TiV₂Mo in Immm, (112) slab by r2SCAN → work function 4.53 eV
SrPt₂As₂ in P2₁/c, (101) slab by r2SCAN → work function 4.04 eV
Ce₂BiN in P4/nmm, (001) slab by r2SCAN+rVV10 → work function 3.02 eV
Mn₂Ga₃ in Cmmm, (150) slab by r2SCAN → work function 4.41 eV
RuBe₃ in I4/mmm, (110) slab by r2SCAN → work function 4.98 eV
LiSc2O3 in Immm, (010) surface by r2SCAN+rVV10 → work function 2.89 eV
Pd₁₃Te₂ in P-1, (113) slab by r2SCAN → work function 4.99 eV
TiRe in Pm-3m, (211) surface by r2SCAN → work function 4.11 eV